DFT results

At the DFT-r2SCAN level, PdPt11Te6 in Cm (middle pair) shows a cell length a of 14.45 Å, a unit-cell edge length b of 11.50 Å, a c-axis lattice parameter of 10.56 Å and a closest separation of the Pd atom pair of 3.749 Å.
At the PET-MAD-S 1.6 (machine-learned potential) level, a Na substitutional on Zr in L12 Rh3Zr (1 in 8) shows a substitution energy E_sub of 4.44 eV.
According to HSEsol, a slab model of the (010) surface of AlNiCa (about 8 Å thick (on the ordered crystal's own axes), with Co for the outermost Ni) has a magnetic moment per atom of 0.26 μ_B/atom.
At the DFT-PBEsol level, V3Ti3C5N in P4/mmm shows a near-Fermi-level density of states (DOS, window half-width ≈ 0.4 eV) of 0.453 states/eV per atom, a spin polarization near EF of 1.02 % and a highest spin moment of any atom of 0.075 Bohr magnetons.
At the rVV10 level, an isolated sheet of YHBrI in P-3m1 (1 layer) shows an electron band mass of 1.53 mₑ.
According to DFT-HSE06, a neutral Ge antisite on the Ti site (14-fold site) in Ti5Ge3 in Fmmm (32-atom cell) has a near-Fermi-level density of states (DOS, window half-width ≈ 0.4 eV) of 0.625 states/eV per atom.
At the vdW-DF2 level, SnGaNiSiO6 in R3 shows a near-Fermi-level density of states (DOS, window half-width ≈ 0.4 eV) of 0.332 states/eV per atom, a spin polarization near EF of -64.62 % and a highest spin moment of any atom of 1.383 Bohr magnetons.
At the r2SCAN+D3(BJ) level, TaSeS in Cm (remark: doubtful: it includes the strain energy of another functional's geometry) shows a formation energy of -1.06 eV atom⁻¹.
According to DFT-r2SCAN, CrV7 in I4/mmm has a near-Fermi-level density of states (DOS, window half-width ≈ 0.2 eV) of 1.548 states/eV per atom.
At the DFT-PBEsol level, a neutral Ta monovacancy in NbTaSr2O6 in P4/mmm (40-atom cell) shows a near-Fermi-level density of states (DOS, window half-width ≈ 0.4 eV) of 0.145 states/eV per atom.
According to HISS, Zn2Cd3Te3Se2 in Cm has a V/N of 29.5 Å^3/atom.
At the DFT-r2SCAN level, a Ge substitutional on Sb in CuTi5Sb3 in P63/mcm (1 in 12) shows a substitution energy E_sub of -0.11 eV.
At the DFT-r2SCAN level, a neutral In antisite on the Mg site (next to 1 Ga, 7 In and 4 Mg) in Ga2In3Mg4 in C2/m (36-atom cell) shows a mean outward relaxation of the nearest neighbours around the defect of 0.034 Å and a maximum displacement of a host atom from its unrelaxed position of 0.101 Å.
At the DFT-HSE06 level, a S substitutional on P (next to 1 Al and 3 Ga) in Al2GaPAs2 in P3m1 (1 in 8) (remark: doubtful) shows a computed max. energy gap near EF of 1.269 eV.
At the vdW-DF-C09 level, LiCrBr4 in P2/m shows an electron band mass of 0.98 mₑ.
At the DFT (LDA) level, a neutral C interstitial in Ni3C in P6322 (24-atom cell) shows a near-Fermi-level density of states (DOS, window half-width ≈ 0.4 eV) of 0.542 states/eV per atom.
At the MS-PBEl level, a (110) film of NbWMo (about 8 Å thick ({10-10} on the underlying hexagonal axes)) shows a WF of 3.88 eV.
According to WC, a neutral Zr monovacancy in Zn3Zr2 in P4/mbm (30-atom cell) has a near-Fermi-level density of states (DOS, window half-width ≈ 0.4 eV) of 0.691 states/eV per atom.
According to DFT-HSE06, a Cu substitutional on Au in AuPdCa in C2/m (1 in 12) has a near-Fermi-level density of states (DOS, window half-width ≈ 0.4 eV) of 0.282 states/eV per atom.
According to r2SCAN+D3(BJ)-ATM, GaAuSc in P63/mmc has a near-Fermi-level density of states (DOS, window half-width ≈ 0.4 eV) of 0.529 states/eV per atom.
According to AM05, Ge substituting for Si in LiGaSi2O6 in C2/c (1 in 8) has a computed max. energy gap near EF of 4.404 eV and a computed gap between the highest occupied and lowest unoccupied levels of 4.404 eV.
At the DFT-PBEsol level, a neutral Ag vacancy (site 2 of 3) in Ag3Te in C2/m (32-atom cell) shows a near-Fermi-level density of states (DOS, window half-width ≈ 0.4 eV) of 0.226 states/eV per atom.
At the r2SCAN+SOC level, an In substitutional on Zn in GaZnAg in I4mm (1 in 9) (remark: doubtful) shows a substitution energy E_sub of 0.38 eV.
At the DFT-r2SCAN level, Hg2Mg2Se3S in Pm (remark: doubtful) shows a hole effective mass mh* harmonically averaged over directions of 0.617 mₑ.